Simulation summary

PBE run on YInN2 in P4/mmm, +1% uniaxial strain along [110] (remark: doubtful) finished: density of states within about 0.2 eV of the Fermi level = 0.033 states/eV per atom
LDA run on TiF in Fm-3m, at 10 GPa finished: density of states within about 0.2 eV of the Fermi level = 1.003 states/eV per atom, enthalpy relative to the P42/mmc structure = 431.9 meV/atom
PBEsol run on MoNb2CN2 in P-6m2 finished: density of states within about 0.2 eV of the Fermi level = 0.308 states/eV per atom
PBEsol run on Sn3S2 in P21/m (remark: doubtful) finished: density of states within about 0.2 eV of the Fermi level = 0.183 states/eV per atom